DFT results

Formula; Case; Method; Remark; Result
SiO2/Si(001) under 1.5% biaxial compressive strain; "Si atom (bonded to 1 H at 1.52 Å and 4 O at 1.70 to 1.72 Å; bonded to the added H; 5.4 Å into the amorphous SiO2 from the interface) at interstitial H (charge -1; 5.1 Å into the amorphous SiO2 from the interface) in a stack"; r2SCAN ΔSCF on HSE06 geometries; "atoms' shifts narrowly missed their lab check; one small model of the interface; the frozen core made Si's shifts 12% too large in test molecules; includes this model's interface dipole"; core-level Si 2p binding-energy shift (relative to the mean line inside the Si without the defect) 2.25 eV
4H-SiC; Be_{Si}–N_{C} center, 4H polytype, charge -1, on the Si site with 4 C at 1.89 to 1.90 Å and the C site with 4 Si at 1.88 to 1.90 Å, atom: Si with 1 N at 1.82 Å and 3 C at 1.88 to 1.89 Å, 1.8 Å from the defect; r2SCAN ΔSCF; "such values missed their lab check; the frozen core may make Si's shifts 10 to 20% too large"; "core-level Si 2p binding-energy shift (relative to the same site in the perfect crystal) 0.21 eV; core-level Si 2p binding-energy shift (relative to the mean over Si's sites in the perfect crystal) 0.19 eV; initial-state part of the Si 2p shift (relative to the same site in the perfect crystal) 0.14 eV; final-state (screening) part of the Si 2p shift (relative to the same site in the perfect crystal) 0.07 eV"